[r²SCAN+rVV10] T-phase (P42/nmc) Hf0.5Zr0.5O2 (101) film with 6 layers of metal ions and vacuum on both sides, Miller indices referred to a 3.6 × 3.6 × 5.2 Å cell, alternating Hf and Zr planes, clean surface (remark: this method missed its lab check): Δd_1,2/d_bulk (cation layers counted from the surface, average of both surfaces) = -1.9 %, Δd_2,3/d_bulk (cation layers counted from the surface, average of both surfaces) = -0.2 %, Δd_3,4/d_bulk (cation layers counted from the surface, average of both surfaces) = -0.2 %
[r2SCAN meta-GGA] HfO2:Mg (Pca2₁, 3.12% cation-site substitution, 1.56% of O sites vacant for charge balance), +1% biaxially strained (111) film, disorder represented by a single Hf31MgO63 SQS, concerted polarization flip along the tetragonal pathway (remark: the same calculation in r2SCAN+rVV10 missed its lab check; the tetragonal structure is distorted; real films switch at far lower fields): E_c,int from the path's maximum slope, forward direction = 16.0 MV/cm, backward intrinsic coercive field (maximum-slope estimate from the switching path) = 12.4 MV/cm
[harmonic transition-state theory on r²SCAN+rVV10//rev-vdW-DF2] step MoCl4* + H* → MoCl3* + HCl* on Mo3Si(110) with Si termination (remark: the same calculation in rev-vdW-DF2 missed its lab check on barriers; the saddle is only one stage's, and another may be higher; DFT didn't follow the whole path): log10 k_fwd (s⁻¹ per site, unit coverages) at 200 °C = 4.0, log10 k_fwd (s⁻¹ per site, unit coverages) at 300 °C = 5.7, log10 k_fwd (s⁻¹ per site, unit coverages) at 400 °C = 7.0, log10(k_rev/s⁻¹) at 300 °C, per site at unit coverages = 7.6
[LAK on r²SCAN geometries] zinc-blende SiC (3C, F-43m) with 6.25% Ga substitution on the C sublattice (3.0×10²¹ dopants/cm³), periodic neutral impurities, r2SCAN lattice of the undoped host, spin-orbit coupling neglected (remark: not checked against measurements; its carriers are neither clearly free nor bound; the valence band edge is ill-defined): theoretical mean energy of the lowest majority-spin impurity band in the gap (above the valence band edge) = 0.67 eV, theoretical bottom of the lowest majority-spin impurity band in the gap (above the valence band edge) = 0.47 eV, theoretical top of the lowest majority-spin impurity band in the gap (above the valence band edge) = 1.36 eV, occupation of the lowest majority-spin impurity-derived band between the VBM and CBM = 99 %, share on Ga of the lowest majority-spin impurity band in the gap = 33 %, share on Ga's neighbors of the lowest majority-spin impurity band in the gap = 28 %
[r²SCAN-D4//ωB97X-D3(BJ)] EI fragmentation RuF + e⁻ → F⁺ + Ru + 2e⁻ in the gas phase (remark: not checked against measurements; includes a large, rough spin-orbit shift; an atom's spin-orbit lowering may be too small): thermodynamic energy threshold E_thr at 0 K = 21.91 eV
[HSE06 ΔSCF on r²SCAN+rVV10 geometries] hydroxylated monoclinic ZrO2(-111), with 4.5 bridging OH per nm², C atom (in C11H24HfN3; bonded to 3 H and N; one of 6 alike) of reacted HfCp(NMe2)3 (turned into C11H24HfN3 (with H from the slab, on O)), coverage 0.75 per nm² (remark: not checked against measurements; other products may be lower): BE(C 1s) − BE(C 1s of C bound to 3 H and one N in gas-phase HfCp(NMe2)3) = -0.57 eV
[PBE0-D3(BJ)//ωB97X-D3(BJ)] the gas-phase dissociative electron attachment e⁻ + SiCl3(Me-amd) → SiCl3 + Me-amd⁻, Me-amd: N,N'-dimethylacetamidinato (remark: not checked against measurements): thermodynamic energy threshold E_thr at 0 K = 2.62 eV
[harmonic transition-state theory on rev-vdW-DF2] surface reaction Ta(NH3)F3(a) → Ta(NH3)F2(a) + F(a) on the N termination of ε-TaN(10-11) (remark: this method missed its lab check on barriers; the barrier may be too low, as DFT didn't follow the whole path): log10(k_1/s⁻¹), forward step, T = 200 °C = 11.0, log10(k_1/s⁻¹), forward step, T = 300 °C = 11.4, log10(k_1/s⁻¹), forward step, T = 400 °C = 11.7, log10(k_rev/s⁻¹) at 300 °C, per site at unit coverages = 4.8
[r2SCAN meta-GGA] a-In-Ga-O (cation ratio In:Ga = 3:1), In atom (bonded to 5 O at 2.06 to 2.19 Å), pristine structure from quench run 2 (remark: such values missed their lab check, which had only other elements; a learned potential made the glass): C_Q(¹¹⁵In) = 198 MHz, EFG asymmetry parameter η = 0.62
[scalar-relativistic MP2] two-atom system of uncharged Ga and Pd in free space, classical trajectories on the repulsive branch of the lowest potential curve found, at the stated c.m. energy (remark: not checked against measurements): momentum-transport cross section for collisions at 100 eV = 4.30 Å², momentum-transport cross section for collisions at 300 eV = 2.76 Å²
[ωB97M-V//ωB97X-D3(BJ)] gas-phase dissociative electron attachment e⁻ + AgCl(CNMe) → Ag(CNMe)⁻ (as loosely held pieces) + Cl, CNMe: methyl isocyanide (remark: not checked against measurements): thermodynamic energy threshold E_thr at 0 K = 3.33 eV
[HSE06//r²SCAN+rVV10] initially bare amorphous-phase InGaZnO4 with 1.7 × 10¹⁴ S atoms/cm² incorporated in place of O, reaction O(surface) + 1/2 S2(g) → S(surface) + 1/2 O2(g), 1.16 nm² supercell (remark: not checked against measurements; one patch of a glass that a learned potential made): average reaction energy from zero to this coverage = 0.24 eV
[HSE06 + Boltzmann transport with a constant mean free path] Al4Zr5 (space group P63/mcm), structure optimized with r2SCAN (remark: the same calculation in r2SCAN missed its lab check; so anisotropic that a polycrystal's value can lie far from the mean): apparent carrier concentration from the magnitude of the mean Hall coefficient at 295 K = 2.79 ×10²² cm⁻³, 295 K Hall mobility per nm of MFP = 1.08 cm2/V·s
[RPBE//r²SCAN+rVV10] Si(100)-(2×1) passivated with one Cl per dimer atom (two per dimer), etch step Cl2(g) → Cl (held as an anion, near the surface but with no covalent bond to it) + Cl (on the site's own Si and its neighbour Si), with the surface's Si-Si parted (the first reaction of Cl2 near the Si-Si back bond of (*Si)2(*SiCl)SiCl), 1.18 nm² supercell (remark: not checked against measurements): E_ads before reaction (negative = bound) = 0.12 eV, product energy with respect to the separated reactants = 0.79 eV
[r²SCAN ΔSCF on r²SCAN+rVV10 geometries] pristine Cu(111), C atom (bonded to 2 H, N and C; one of 2 alike) of intact adsorbed ethylenediamine, surface coverage 1.14 nm⁻² (remark: not checked against measurements; the hole is probably overscreened in this small cell): core-level C 1s binding-energy shift (relative to C bonded to 2 H, N and C in gaseous ethylenediamine, after adding the adsorbate-free surface's work function) = 0.24 eV, final-state (screening) part of the C 1s shift (relative to C bonded to 2 H, N and C in gaseous ethylenediamine, after adding the adsorbate-free surface's work function) = -2.13 eV
[ωB97M-V//ωB97X-D3(BJ)] gas-phase ion-pair formation e⁻ + Ga(tBu) → Ga⁺ + tBu⁻ + e⁻ (remark: not checked against measurements): thermodynamic energy threshold E_thr at 0 K = 8.18 eV
[r²SCAN + SOC] C49 hafnium disilicide, structure optimized with r2SCAN, axes chosen so that b > a > c: ballistic conductance per unit area across the (001) plane = 0.406 ×10¹⁵ S/m², ballistic conductance per unit area across the (100) plane = 0.354 ×10¹⁵ S/m², ballistic conductance per unit area across the (010) plane = 0.216 ×10¹⁵ S/m², ballistic conductance per unit area across the (110) plane = 0.348 ×10¹⁵ S/m², ballistic conductance per unit area across the (101) plane = 0.376 ×10¹⁵ S/m², ballistic conductance per unit area across the (011) plane = 0.399 ×10¹⁵ S/m²
[PBEsol (partly with r²SCAN force constants) + T-matrix and Boltzmann transport] α-alumina, Re_Al, q = +1, S = 3/2, without phonon–carrier scattering, n_def = 1×10²⁰ cm⁻³ (remark: the same calculation in r2SCAN missed its lab check on dopants that give free carriers; the defect's scattering is probably a little low; leaves out scattering by the defect's spin or reorientation): defect contribution to the mean phonon scattering rate at 2 THz = 4.8 ns⁻¹, defect contribution to the mean phonon scattering rate at 3 THz = 54 ns⁻¹, defect contribution to the mean phonon scattering rate at 4 THz = 430 ns⁻¹, defect contribution to the mean phonon scattering rate at 6 THz = 140 ns⁻¹, defect contribution to the mean phonon scattering rate at 8 THz = 110 ns⁻¹, defect contribution to the mean phonon scattering rate at 12 THz = 120 ns⁻¹
[r²SCAN+rVV10] single Al atom on suspended 1H-MoS2 monolayer with a 21.8° 5-7 tilt grain boundary having S-S bonds (remark: this method missed its lab check; the highest hop lies on one face, not in the crossing): ΔE_TS for atom permeation, referenced to the gas-phase atom = -2.42 eV, ΔE_TS for passing through the sheet (ref. bulk Al) = 1.31 eV, energy relative to an adatom on the pristine sheet at the transition state for passing through = -0.85 eV
[r²SCAN+rVV10] α-cristobalite SiO2(101) with 4.9 single silanols per nm², reaction O-TaCl4* + Si2H6 → O-TaHCl3* + SiH2(SiH3)Cl (ligand swap with a co-reactant; following O-H* + TaCl5 → O-TaCl4* + HCl; the grafted Ta is bonded to one O and one OH of the surface), 1.63 nm² cell (remark: not checked against measurements): E_ads before reaction (negative = bound) = -0.46 eV, reaction energy ΔE, separated reactants → separated products = 0.70 eV, energy of reaction from isolated reactants to isolated products, at the best site identified = 0.52 eV, product-complex energy relative to the separated reactants (products adsorbed, not yet desorbed) = 0.26 eV, product desorption energy = 0.44 eV
[RPBE on rescaled PBEsol geometries] nickel (space group Fm-3m), atomic S adsorbate on the (111)-oriented surface, fcc-hollow adsorption of S midway between close-packed steps (type B, triangular microfacet), 3-fold coordinated by terrace Ni, S–S spacing 7.3 Å in the step direction, unreconstructed vicinal (332) with 11.3 Å terraces: atomic magnetic moment of sulfur = 0.1 μ_B
[r²SCAN molecular dynamics] clean Si0.5Ge0.5(100)-p(2×2) surface with buckled dimers, recoil ejection of Ge from the surface, kick 25° from the outward normal at a random open azimuth to the Ge atom, which has 2 Ge-Ge and 1 Ge-Si bonds to the surface and is outermost, 1.22 nm² cell at 0 K, one trajectory after a recoil of 6.7 eV: normal component of the Ge kinetic energy after 13.9 fs = 4.80 eV, normal component of the Ge kinetic energy after 28.49 fs = 3.41 eV, normal component of the Ge kinetic energy after 49.69 fs = 1.86 eV, normal component of the Ge kinetic energy after 76.74 fs = 0.98 eV, normal component of the Ge kinetic energy after 108.53 fs = 0.53 eV, normal component of the Ge kinetic energy after 160.21 fs = 0.27 eV
[ωB97M-V//ωB97X-D3(BJ)] gas-phase reaction Co(CO)(NO)⁻ → Co(CO)⁻ + NO (remark: not checked against measurements; spin-contaminated): dissociation energy at 0 K = 2.78 eV
[rev-vdW-DF2] W in place of one Si atom in the top plane of the Si-terminated C49-TiSi2(021) surface, axes a < c < b (remark: the real surface would probably be partly covered by its own adatoms; metastable, as the impurity lies lower away from the site): vertical position of W above the clean surface's outermost atoms = 0.08 Å, W offset from the lattice site = 0.21 Å, shortest W–Si distance = 2.45 Å, shortest W–Ti distance = 2.64 Å, Bader net atomic charge Q(W) = -0.50 e, maximum host-atom displacement = 0.18 Å